Simulation summary

When Au3RbSn2 (C2/c, no. 15) is calculated with r2SCAN, the calculated density is 8.80 g/cm3, the cohesive energy of the solid is 3.16 eV per atom and the DOS at E_F is 0.19 per eV per atom.

When Cu2MgO4 (R-3m) is calculated with r²SCAN+rVV10, the calculated density is 5.29 g/cm3 and the cohesive energy of the solid is 4.23 eV per atom.

When ordered RbI0.5Br0.5 (R-3m, no. 166) is calculated with r²SCAN+rVV10, the calculated density is 3.55 g/cm3, the energy above the convex hull of competing phases is 6 meV per atom and the cohesive energy of the solid is 2.99 eV per atom.

We ran r²SCAN+rVV10 on Ba2GeNi2P (Pnma, no. 62) and found that its calculated density is 5.87 g/cm3, its energy above the convex hull of competing phases is 6 meV per atom, its cohesive energy of the solid is 4.43 eV per atom and its DOS at E_F is 0.62 per eV per atom.

When N4Te2U3Zr (P4/mmm, no. 123) is calculated with r2SCAN, the calculated density is 9.65 g/cm3, the energy above the convex hull of competing phases is 19 meV per atom, the cohesive energy of the solid is 6.23 eV per atom and the DOS at E_F is 0.27 per eV per atom.

When Bi2O3 (P-3m1) is calculated with PBE, the calculated density is 9.79 g/cm3, the energy above the convex hull of competing phases is 82 meV per atom and the cohesive energy of the solid is 4.00 eV per atom. Experimentally, Bi2O3 (P21/c) has a cohesive energy of 1735.6 kJ/mol (298 K, standard enthalpy of atomisation). Experimentally, Bi2O3 (α (bismite), P21/c) has a density of 9.371 g/cm³ (298 K, X-ray density).

We ran r²SCAN+rVV10 on Br6CrMo (Fdd2, no. 43) and found that its calculated density is 4.44 g/cm3, its energy above the convex hull of competing phases is 45 meV per atom and its cohesive energy of the solid is 3.21 eV per atom.

We ran r2SCAN on LiO4SbZn (Imma, no. 74) and found that its calculated density is 5.34 g/cm3 and its cohesive energy of the solid is 4.18 eV per atom.

We ran r2SCAN on AgAs3Li4Mn2 (Imm2, no. 44) and found that its calculated density is 4.59 g/cm3, its energy above the convex hull of competing phases is 11 meV per atom and its cohesive energy of the solid is 3.03 eV per atom.

We ran PBEsol on AsHSrZr (P4/nmm, no. 129) and found that its calculated density is 5.19 g/cm3 and its DOS at E_F is 0.50 per eV per atom.

When Ga5Mn2 (P4/mbm, no. 127) is calculated with PBE, the calculated density is 7.27 g/cm3, the energy above the convex hull of competing phases is 43 meV per atom, the cohesive energy of the solid is 3.10 eV per atom and the DOS at E_F is 0.44 per eV per atom.

We ran r²SCAN+U on Ni2O4Ti (I4/mmm, no. 139) and found that its calculated density is 5.45 g/cm3 and its energy above the convex hull of competing phases is 120 meV per atom.